DFT results

crystal & case & method & remark & result \\
\hline
isolated slab with 2 metal-atom layers built from bulk P21/c Hf$_{0.5}$Zr$_{0.5}$O$_{2}$ in the (111) orientation & Hf and Zr in alternate planes, bare & r2SCAN+rVV10 & not checked against measurements; the k-mesh can miss a band edge & mean ionization potential (IP) of the top and bottom surfaces 7.12 eV; electron affinity averaged over both surfaces 2.70 eV; computed VBM–CBM gap (counting any surface states) 4.42 eV \\
a free-standing (-101) film of 8 cation layers cut from monoclinic (P21/c) ZrO2 & with 1 × (3 O replaced by 2 N) on each face per 35 Å² cell & r2SCAN+rVV10 & the same calculation in HSE06 missed its lab check; the k-mesh can miss a band edge & ionization energy from the bulk VBM averaged over both surfaces 6.92 eV \\
a free-standing (100) film of 6 cation layers cut from monoclinic (P21/c) HfO2 & with 4 H2O taken up on each face per 27 Å² cell & HSE06 on r2SCAN+rVV10 geometries & not checked against measurements; some molecules are loosely bound and turn easily; sensitive to the arrangement of H; the k-mesh can miss a band edge & mean ionization potential (IP) of the top and bottom surfaces 8.50 eV; electron affinity averaged over both surfaces 2.71 eV; computed VBM–CBM gap (counting any surface states) 5.79 eV \\